Simulation summary

Task: estimate the DFT-PBEsol result for In3Sc2Au2Zn (space group P-4m2) (on the lattice of Mg3Sc2Au2Zn).
Answer: DOS near E_F (about ±0.2 eV) 0.470 states/eV per atom

Q: What does DFT-r2SCAN give for TaW2Mo5 (space group I4/mmm, no. 139)?
A: The DOS near E_F (about ±0.2 eV) is 0.452 states/eV per atom.

Task: estimate the WC result for rutile IrO2 (-2% uniaxial strain along [100]).
Answer: DOS near E_F (about ±0.2 eV) 0.483 states/eV per atom

Task: estimate the OFR2 result for TaCu2In (space group Fm-3m, no. 225) (on the lattice of TaOs2In).
Answer: DOS near E_F (about ±0.2 eV) 0.493 states/eV per atom and mean Fermi velocity ⟨v_F⟩ 3.647 10⁵ m/s

Q: What does DFT (LDA) give for Pd3PtGe4 (space group Pm, no. 6)?
A: The DOS near E_F (about ±0.2 eV) is 0.270 states/eV per atom.

Q: What does r²SCAN+rVV10 give for TiNbMoZn (space group P4mm)?
A: The DOS near E_F (about ±0.2 eV) is 0.819 states/eV per atom and the mean Fermi velocity ⟨v_F⟩ is 2.859 10⁵ m/s.

Q: What does optB86b-vdW give for ScSn2 (space group Cmcm, no. 63)?
A: The DOS near E_F (about ±0.2 eV) is 0.479 states/eV per atom.

Task: estimate the DFT-PBEsol result for alpha-MnSe (space group Fm-3m) (remark: not the ground state).
Answer: DOS near E_F (about ±0.2 eV) 0.609 states/eV per atom, mean Fermi velocity ⟨v_F⟩ 5.540 10⁵ m/s, spin polarization P close to the Fermi level -25.08 % and largest on-site spin moment 3.961 μB

Q: What does SCAN+rVV10 give for TiNi2 (space group Fd-3m) (+1.6% uniaxial strain along [001])?
A: The DOS near E_F (about ±0.2 eV) is 1.087 states/eV per atom, the strain energy per atom is 2.162 meV atom⁻¹ and the uniaxial stress (+ tensile, − compressive) is 3.926 GPa.

Task: estimate the r²SCAN+rVV10 result for PdAu2In (space group P4/mmm, no. 123).
Answer: DOS near E_F (about ±0.2 eV) 0.414 states/eV per atom and mean Fermi velocity ⟨v_F⟩ 7.394 10⁵ m/s

Q: What does r²SCAN-L give for TaGe (space group Fm-3m, no. 225)?
A: The DOS near E_F (about ±0.2 eV) is 0.623 states/eV per atom and the mean Fermi velocity ⟨v_F⟩ is 5.821 10⁵ m/s.

Task: estimate the PBEsol+SOC result for FrPtH2 (space group Cmcm, no. 63) (remark: doubtful: the k-mesh, or the interpolation on it, may be too coarse).
Answer: DOS near E_F (about ±0.2 eV) 0.167 states/eV per atom

Q: What does vdW-DF-C09 give for alpha-Ta2C (space group P-3m1) (+1.6% biaxial strain in the (11-20) plane)?
A: The DOS near E_F (about ±0.2 eV) is 0.239 states/eV per atom, the strain energy per atom is 11.80 meV atom⁻¹ and the mean in-plane normal stress in the tension-positive convention is 8.430 GPa.

Task: estimate the DFT-r2SCAN result for CaCo3SnGe (space group P-6m2, no. 187).
Answer: DOS near E_F (about ±0.2 eV) 0.721 states/eV per atom, modulus of rigidity (Hill average) 69.64 GPa, Young's modulus E in the Hill approximation 175.5 GPa, elastic constant C11 180.5 GPa, elastic constant C12 57.60 GPa and elastic constant C13 99.81 GPa

Task: estimate the MN12-SX result for Ta2BeCo3 (space group R-3m, no. 166).
Answer: DOS near E_F (about ±0.2 eV) 0.434 states/eV per atom

Q: What does DFT (LDA) give for HfNbAg (space group P4/nmm, no. 129)?
A: The DOS near E_F (about ±0.2 eV) is 0.842 states/eV per atom.

Q: What does HISS give for LaFe2Si2 (space group I4/mmm)?
A: The DOS near E_F (about ±0.2 eV) is 0.248 states/eV per atom.

Task: estimate the DFT-HSE06 result for Ti2Hf2CN3 (space group Imm2).
Answer: DOS near E_F (about ±0.2 eV) 0.257 states/eV per atom

Q: What does PBEsol+SOC give for V3N (space group P6322) (on the lattice of Fe3N)?
A: The DOS near E_F (about ±0.2 eV) is 1.123 states/eV per atom.

Task: estimate the MS2 result for W3Ti (space group Pm-3n, no. 223).
Answer: DOS near E_F (about ±0.2 eV) 1.035 states/eV per atom

Q: What does DFT-PBEsol give for In2Al2N3As (space group Pm) (-3% biaxial strain in the (001) plane, other dimensions held)?
A: The DOS near E_F (about ±0.2 eV) is 0.128 states/eV per atom, the strain energy per atom is 25.99 meV atom⁻¹ and the mean in-plane normal stress in the tension-positive convention is -9.688 GPa.

Q: What does HISS+SOC give for Ga3AlN3As (space group P3m1, no. 156) (+2.4% shear strain between [1-100] and [11-20])?
A: The DOS near E_F (about ±0.2 eV) is 0.047 states/eV per atom, the strain energy per atom is 2.037 meV atom⁻¹ and the τ_shear is 2.147 GPa.

Q: What does DFT-HSE06 give for TiNbW2N4 (space group Pmm2)?
A: The DOS near E_F (about ±0.2 eV) is 0.253 states/eV per atom.

Q: What does optPBE-vdW give for BaGe2 (space group R-3m) (on the lattice of SrGe2)?
A: The DOS near E_F (about ±0.2 eV) is 0.181 states/eV per atom and the mean Fermi velocity ⟨v_F⟩ is 4.023 10⁵ m/s.

Q: What does AM05 give for Zr2CO (space group R-3m, no. 166) (+0.5% uniaxial strain along [0001])?
A: The DOS near E_F (about ±0.2 eV) is 0.294 states/eV per atom, the mean Fermi velocity ⟨v_F⟩ is 6.761 10⁵ m/s, the strain energy per atom is 0.152 meV atom⁻¹ and the uniaxial stress (+ tensile, − compressive) is 1.201 GPa.

Task: estimate the DFT-HSE06 result for MgVPd2 (space group P4/mmm).
Answer: DOS near E_F (about ±0.2 eV) 0.469 states/eV per atom

Task: estimate the DFT-r2SCAN result for TaNiP (space group P63/mmc).
Answer: DOS near E_F (about ±0.2 eV) 0.299 states/eV per atom, orientationally averaged unscreened plasma frequency 2.288 eV, free-carrier plasma energy in the ab plane 2.275 eV, c-axis Drude plasma frequency 2.314 eV, ρ_0λ averaged over transport directions 26.54 10⁻¹⁶ Ω m² and bulk resistivity × MFP, basal plane 24.74 10⁻¹⁶ Ω m²

Q: What does BLYP give for Ti4Cr (space group I4/m, no. 87)?
A: The DOS near E_F (about ±0.2 eV) is 1.458 states/eV per atom.

Q: What does DFT-PBEsol give for SnSi7 (space group R3) (on the lattice of GeSi7)?
A: The DOS near E_F (about ±0.2 eV) is 0.155 states/eV per atom.

Q: What does HISS give for 4H-Ag (-2.4% uniaxial strain along [11-20])?
A: The DOS near E_F (about ±0.2 eV) is 0.231 states/eV per atom, the mean Fermi velocity ⟨v_F⟩ is 15.43 10⁵ m/s and the uniaxial stress (+ tensile, − compressive) is -2.424 GPa.

Task: estimate the MS2 result for InAlO3 (space group Pm-3m).
Answer: DOS near E_F (about ±0.2 eV) 0.242 states/eV per atom

Task: estimate the WC result for YRhIn2 (space group Cmcm) (remark: doubtful).
Answer: DOS near E_F (about ±0.2 eV) 0.541 states/eV per atom